{"compound": "MgPtSn", "space_group": "No. 62", "method": "r2SCAN meta-GGA", "V_zz(Pt) [×10²¹ V/m²]": 14.8, "η of the EFG at Pt": 0.91}